First-principles data

## O-site N dopant in amorphous InGaZnO (In/Ga/Zn = 1/2/1), on O site, pre-defect bond distances to Ga/Zn/In = 1.85/1.94/2.27 Å
HSE06 (relaxed in HSE06) results
remark: a learned potential made the glass; not checked against measurements, and a related check on crystals missed; one site in one model
energy of the oxygen vacancy filling reaction with half a molecule of N2 (defect charge 0 unfilled and -1 filled, Fermi level at the conduction band minimum, negative if favoured): 0.35 eV
energy of the oxygen vacancy filling reaction with half a molecule of N2 (defect charge +2 unfilled and -1 filled, Fermi level at the conduction band minimum, negative if favoured): -0.88 eV

## F on O's site in amorphous InGaZnO4 (cooled at 270 K/ps), at an O site originally bonded to Ga at 1.87 Å, Zn at 2.03 Å, Zn at 2.05 Å, In at 2.26 Å
r2SCAN meta-GGA results
remark: a learned potential made the glass; not checked against measurements; one site in one model; includes a lasting rearrangement of the glass
energy of the oxygen vacancy filling reaction with half a molecule of F2 (defect charge 0 unfilled and +1 filled, Fermi level at the conduction band minimum, negative if favoured): -5.02 eV
energy of the oxygen vacancy filling reaction with half a molecule of F2 (defect charge +2 unfilled and +1 filled, Fermi level at the conduction band minimum, negative if favoured): -4.00 eV

## F on O's site in amorphous In-Ga-Zn oxide (In:Ga:Zn = 1:1:2), mean over sites
DD-PBE0 results
remark: a learned potential made the glass; not checked against measurements
energy of the oxygen vacancy filling reaction with half a molecule of F2 (defect charge 0 unfilled and +1 filled, Fermi level at the conduction band minimum, negative if favoured): -3.70 eV
energy of the oxygen vacancy filling reaction with half a molecule of F2 (defect charge +2 unfilled and +1 filled, Fermi level at the conduction band minimum, negative if favoured): -5.01 eV

## O-site F dopant in amorphous InGaZnO (In/Ga/Zn = 5/1/6), at an O site with original bond lengths of 1.94, 1.97 and 2.03 Å (Zn–O) and 2.10 Å (In–O)
HSE06 (relaxed in HSE06) results
remark: a learned potential made the glass; not checked against measurements; one site in one model
energy of the oxygen vacancy filling reaction with half a molecule of F2 (defect charge 0 unfilled and +1 filled, Fermi level at the conduction band minimum, negative if favoured): -4.85 eV
energy of the oxygen vacancy filling reaction with half a molecule of F2 (defect charge +2 unfilled and +1 filled, Fermi level at the conduction band minimum, negative if favoured): -4.29 eV

## O-site N dopant in amorphous InGaZnO (In/Ga/Zn = 2/3/1), site: O, original bonds: O–Ga 1.85 Å, O–Ga 2.02 Å, O–In 2.09 Å
HSE06 hybrid DFT results
remark: a learned potential made the glass; not checked against measurements, and a related check on crystals missed; one site in one model; includes a lasting rearrangement of the glass
energy of the oxygen vacancy filling reaction with half a molecule of N2 (defect charge 0 unfilled and -1 filled, Fermi level at the conduction band minimum, negative if favoured): 0.96 eV
energy of the oxygen vacancy filling reaction with half a molecule of N2 (defect charge +2 unfilled and -1 filled, Fermi level at the conduction band minimum, negative if favoured): 1.28 eV

## substitutional nitrogen impurity (N_O) in an amorphous oxide of In and Zn in the atomic ratio 1:2, at an O site with original bond lengths of 1.92, 1.99 and 2.06 Å (Zn–O) and 2.28 Å (In–O)
r2SCAN meta-GGA results
remark: a learned potential made the glass; not checked against measurements, and a related check on crystals missed; one site in one model
energy of the oxygen vacancy filling reaction with half a molecule of N2 (defect charge 0 unfilled and -1 filled, Fermi level at the conduction band minimum, negative if favoured): 0.77 eV
energy of the oxygen vacancy filling reaction with half a molecule of N2 (defect charge +2 unfilled and -1 filled, Fermi level at the conduction band minimum, negative if favoured): 1.54 eV

## O-site F dopant in amorphous InGaZnO (In/Ga/Zn = 1/4/1), at an O site with original Ga–O bond lengths of 1.80, 1.81 and 2.03 Å
HSE06 hybrid DFT results
remark: a learned potential made the glass; not checked against measurements; one site in one model
energy of the oxygen vacancy filling reaction with half a molecule of F2 (defect charge 0 unfilled and +1 filled, Fermi level at the conduction band minimum, negative if favoured): -3.54 eV
energy of the oxygen vacancy filling reaction with half a molecule of F2 (defect charge +2 unfilled and +1 filled, Fermi level at the conduction band minimum, negative if favoured): -5.80 eV

## O-site F dopant in amorphous InGaZnO (In/Ga/Zn = 3/2/1), fourfold-coordinated O site, originally 1.89 Å from Ga, 1.94 Å from Zn, 2.18 and 2.49 Å from two In
HISS results
remark: a learned potential made the glass; not checked against measurements; one site in one model
energy of the oxygen vacancy filling reaction with half a molecule of F2 (defect charge 0 unfilled and +1 filled, Fermi level at the conduction band minimum, negative if favoured): -4.75 eV
energy of the oxygen vacancy filling reaction with half a molecule of F2 (defect charge +2 unfilled and +1 filled, Fermi level at the conduction band minimum, negative if favoured): -5.45 eV

## O-site F dopant in amorphous InGaZnO (In/Ga/Zn = 4/2/3), at an O site with original Ga–O bonds of 1.89 and 1.92 Å and In–O bonds of 2.29 and 2.30 Å
r2SCAN meta-GGA results
remark: a learned potential made the glass; not checked against measurements; one site in one model
energy of the oxygen vacancy filling reaction with half a molecule of F2 (defect charge 0 unfilled and +1 filled, Fermi level at the conduction band minimum, negative if favoured): -5.12 eV
energy of the oxygen vacancy filling reaction with half a molecule of F2 (defect charge +2 unfilled and +1 filled, Fermi level at the conduction band minimum, negative if favoured): -3.97 eV

## O-site N dopant in amorphous InGaZnO (In/Ga/Zn = 3/1/1), oxygen site, original nearest neighbors: Ga 2.00 Å, In 2.19 Å, In 2.32 Å, In 2.34 Å
HSE06 hybrid DFT results
remark: a learned potential made the glass; not checked against measurements, and a related check on crystals missed; one site in one model
energy of the oxygen vacancy filling reaction with half a molecule of N2 (defect charge 0 unfilled and -1 filled, Fermi level at the conduction band minimum, negative if favoured): -0.09 eV
energy of the oxygen vacancy filling reaction with half a molecule of N2 (defect charge +2 unfilled and -1 filled, Fermi level at the conduction band minimum, negative if favoured): 0.66 eV

## F on O's site in amorphous In-Ga oxide (In:Ga = 1:1), at an O site originally bonded to Ga at 1.85 Å, Ga at 1.88 Å, Ga at 2.04 Å
HISS results
remark: a learned potential made the glass; not checked against measurements; one site in one model; includes a lasting rearrangement of the glass
energy of the oxygen vacancy filling reaction with half a molecule of F2 (defect charge 0 unfilled and +1 filled, Fermi level at the conduction band minimum, negative if favoured): -4.87 eV
energy of the oxygen vacancy filling reaction with half a molecule of F2 (defect charge +2 unfilled and +1 filled, Fermi level at the conduction band minimum, negative if favoured): -5.35 eV

## N on O's site in amorphous In-Zn oxide (In:Zn = 2:1), at an O site originally bonded to Zn at 1.87 Å, In at 2.04 Å, Zn at 2.05 Å
r2SCAN meta-GGA results
remark: a learned potential made the glass; not checked against measurements, and a related check on crystals missed; one site in one model; in a larger cell the conduction band may take its electrons
energy of the oxygen vacancy filling reaction with half a molecule of N2 (defect charge 0 unfilled and -1 filled, Fermi level at the conduction band minimum, negative if favoured): 1.69 eV
energy of the oxygen vacancy filling reaction with half a molecule of N2 (defect charge +2 unfilled and -1 filled, Fermi level at the conduction band minimum, negative if favoured): 1.32 eV

## Cl on O's site in amorphous In-Ga-Zn oxide (In:Ga:Zn = 1:3:6), at an O site originally bonded to Ga at 1.83 Å, Zn at 2.04 Å, In at 2.13 Å
DD-PBE0 results
remark: a learned potential made the glass; not checked against measurements; one site in one model
energy of the oxygen vacancy filling reaction with half a molecule of Cl2 (defect charge 0 unfilled and +1 filled, Fermi level at the conduction band minimum, negative if favoured): -2.16 eV
energy of the oxygen vacancy filling reaction with half a molecule of Cl2 (defect charge +2 unfilled and +1 filled, Fermi level at the conduction band minimum, negative if favoured): -2.94 eV

## substitutional chlorine impurity (Cl_O) in an amorphous oxide of Ga and Zn in the atomic ratio 2:1, at an O site with original Ga–O bond lengths of 1.84, 1.86 and 1.87 Å
HSE06 hybrid DFT results
remark: a learned potential made the glass; not checked against measurements; one site in one model
energy of the oxygen vacancy filling reaction with half a molecule of Cl2 (defect charge 0 unfilled and +1 filled, Fermi level at the conduction band minimum, negative if favoured): -0.64 eV
energy of the oxygen vacancy filling reaction with half a molecule of Cl2 (defect charge +2 unfilled and +1 filled, Fermi level at the conduction band minimum, negative if favoured): -2.47 eV

## substitutional fluorine impurity (F_O) in an amorphous oxide of In and Ga in the atomic ratio 1:5, site: O, original bonds: O–Ga 1.87 Å, O–Ga 1.89 Å, O–In 2.13 Å
HISS results
remark: a learned potential made the glass; not checked against measurements; one site in one model
energy of the oxygen vacancy filling reaction with half a molecule of F2 (defect charge 0 unfilled and +1 filled, Fermi level at the conduction band minimum, negative if favoured): -4.42 eV

## N on O's site in amorphous In-Ga-Zn oxide (In:Ga:Zn = 3:1:2), at an O site originally bonded to In at 2.03 Å, In at 2.05 Å, In at 2.08 Å
DD-PBE0 results
remark: a learned potential made the glass; not checked against measurements, and a related check on crystals missed; one site in one model
energy of the oxygen vacancy filling reaction with half a molecule of N2 (defect charge 0 unfilled and -1 filled, Fermi level at the conduction band minimum, negative if favoured): 0.79 eV
energy of the oxygen vacancy filling reaction with half a molecule of N2 (defect charge +2 unfilled and -1 filled, Fermi level at the conduction band minimum, negative if favoured): -0.91 eV

## F on O's site in amorphous In-Zn oxide (In:Zn = 1:5), at an O site originally bonded to Zn at 1.98 Å, Zn at 2.01 Å, In at 2.16 Å, In at 2.23 Å
HSE06 (relaxed in HSE06) results
remark: a learned potential made the glass; not checked against measurements; one site in one model
energy of the oxygen vacancy filling reaction with half a molecule of F2 (defect charge 0 unfilled and +1 filled, Fermi level at the conduction band minimum, negative if favoured): -4.62 eV
energy of the oxygen vacancy filling reaction with half a molecule of F2 (defect charge +2 unfilled and +1 filled, Fermi level at the conduction band minimum, negative if favoured): -4.75 eV

## substitutional fluorine impurity (F_O) in an amorphous oxide of Ga and Zn in the atomic ratio 1:1, oxygen site, original nearest neighbors: Ga 1.83 Å, Zn 1.97 Å, Zn 2.07 Å, Zn 2.31 Å
HSE06 (relaxed in HSE06) results
remark: a learned potential made the glass; not checked against measurements; one site in one model
energy of the oxygen vacancy filling reaction with half a molecule of F2 (defect charge 0 unfilled and +1 filled, Fermi level at the conduction band minimum, negative if favoured): -3.97 eV
energy of the oxygen vacancy filling reaction with half a molecule of F2 (defect charge +2 unfilled and +1 filled, Fermi level at the conduction band minimum, negative if favoured): -5.97 eV

## substitutional fluorine impurity (F_O) in an amorphous oxide of In and Ga in the atomic ratio 1:2, O site, original bond lengths Ga–O 1.85 Å, In–O 2.12 Å, In–O 2.19 Å, Ga–O 2.21 Å
r2SCAN meta-GGA results
remark: a learned potential made the glass; not checked against measurements; one site in one model
energy of the oxygen vacancy filling reaction with half a molecule of F2 (defect charge 0 unfilled and +1 filled, Fermi level at the conduction band minimum, negative if favoured): -4.46 eV
energy of the oxygen vacancy filling reaction with half a molecule of F2 (defect charge +2 unfilled and +1 filled, Fermi level at the conduction band minimum, negative if favoured): -4.83 eV

## substitutional nitrogen impurity (N_O) in an amorphous oxide of Ga and Zn in the atomic ratio 5:1, at an O site with original Ga–O bonds of 1.90 and 1.92 Å and Zn–O bonds of 2.01 and 2.12 Å
r2SCAN meta-GGA results
remark: a learned potential made the glass; not checked against measurements, and a related check on crystals missed; one site in one model
energy of the oxygen vacancy filling reaction with half a molecule of N2 (defect charge 0 unfilled and -1 filled, Fermi level at the conduction band minimum, negative if favoured): -0.64 eV
energy of the oxygen vacancy filling reaction with half a molecule of N2 (defect charge +2 unfilled and -1 filled, Fermi level at the conduction band minimum, negative if favoured): -1.74 eV

## substitutional fluorine impurity (F_O) in an amorphous oxide of In and Zn in the atomic ratio 1:3, local environment of the original O: three In–O bonds (2.08, 2.11, 2.35 Å), one Zn–O bond (2.15 Å)
HSE06 hybrid DFT results
remark: a learned potential made the glass; not checked against measurements; one site in one model
energy of the oxygen vacancy filling reaction with half a molecule of F2 (defect charge 0 unfilled and +1 filled, Fermi level at the conduction band minimum, negative if favoured): -3.98 eV
energy of the oxygen vacancy filling reaction with half a molecule of F2 (defect charge +2 unfilled and +1 filled, Fermi level at the conduction band minimum, negative if favoured): -3.48 eV

## O-site F dopant in amorphous InGaZnO (In/Ga/Zn = 10/1/1), site: O, original bonds: O–Ga 1.86 Å, O–Ga 1.87 Å, O–Zn 1.97 Å
HSE06 (relaxed in HSE06) results
remark: a learned potential made the glass; not checked against measurements; one site in one model
energy of the oxygen vacancy filling reaction with half a molecule of F2 (defect charge 0 unfilled and +1 filled, Fermi level at the conduction band minimum, negative if favoured): -5.27 eV
energy of the oxygen vacancy filling reaction with half a molecule of F2 (defect charge +2 unfilled and +1 filled, Fermi level at the conduction band minimum, negative if favoured): -3.46 eV

## F on O's site in amorphous In-Ga-Zn oxide (In:Ga:Zn = 1:1:4), at an O site originally bonded to Ga at 1.85 Å, Ga at 1.85 Å, Zn at 1.92 Å
r2SCAN meta-GGA results
remark: a learned potential made the glass; not checked against measurements; one site in one model
energy of the oxygen vacancy filling reaction with half a molecule of F2 (defect charge 0 unfilled and +1 filled, Fermi level at the conduction band minimum, negative if favoured): -4.72 eV
energy of the oxygen vacancy filling reaction with half a molecule of F2 (defect charge +2 unfilled and +1 filled, Fermi level at the conduction band minimum, negative if favoured): -4.63 eV

## substitutional chlorine impurity (Cl_O) in an amorphous oxide of In and Ga in the atomic ratio 2:1, at an O site with original Ga–O bonds of 1.87 and 1.89 Å and In–O bonds of 2.41 and 2.47 Å
r2SCAN meta-GGA results
remark: a learned potential made the glass; not checked against measurements; one site in one model
energy of the oxygen vacancy filling reaction with half a molecule of Cl2 (defect charge 0 unfilled and +1 filled, Fermi level at the conduction band minimum, negative if favoured): -2.13 eV
energy of the oxygen vacancy filling reaction with half a molecule of Cl2 (defect charge +2 unfilled and +1 filled, Fermi level at the conduction band minimum, negative if favoured): -1.23 eV